According to r2SCAN meta-GGA, CuThNS (space group No. 166) has a net spin moment of 0.00 Bohr magnetons per atom.

At the r2SCAN meta-GGA level, Cu3AsTe4 (space group No. 215) shows a net spin moment of 0.00 Bohr magnetons per atom.

According to r²SCAN+rVV10, CsGaTi2O6 (space group No. 71) has a net spin moment of 0.00 Bohr magnetons per atom.

According to r2SCAN meta-GGA, Ti4N3 (space group No. 139) has a net spin moment of 0.00 Bohr magnetons per atom.

According to r2SCAN meta-GGA, Hg2Au2O7 (space group No. 227) has a net spin moment of 0.00 Bohr magnetons per atom.

At the r2SCAN meta-GGA level, La2AlB10 (space group No. 119) shows a net spin moment of 0.00 Bohr magnetons per atom.

According to DFT (PBEsol), Ca4LaRu2ICl (space group No. 140) has a net spin moment of 0.00 Bohr magnetons per atom.

At the r²SCAN+rVV10 level, BiSc5Te4 (space group No. 71) shows a net spin moment of 0.00 Bohr magnetons per atom.

At the r2SCAN meta-GGA level, CuCdAlS3 (space group Cm) shows a net spin moment of 0.00 Bohr magnetons per atom.

At the r²SCAN+D4 level, Rh2TiTe7 (space group No. 59) shows a net spin moment of 0.00 Bohr magnetons per atom.

According to r²SCAN+U, ZnFe7Si4O16 (space group No. 8) has a net spin moment of 0.14 Bohr magnetons per atom.

According to DFT (PBEsol), La6Cu5Sb8 (space group No. 82) has a net spin moment of 0.00 Bohr magnetons per atom.

At the r2SCAN meta-GGA level, BaGdB3C3 (space group No. 64) shows a net spin moment of 0.00 Bohr magnetons per atom.

According to r2SCAN meta-GGA, Tc3C2 (space group R-3m) has a net spin moment of 0.00 Bohr magnetons per atom.

At the DFT (PBEsol) level, LaNb3O9 (space group Pna21) shows a net spin moment of 0.00 Bohr magnetons per atom.

According to r2SCAN meta-GGA, MoSeS (space group No. 8) has a net spin moment of 0.00 Bohr magnetons per atom.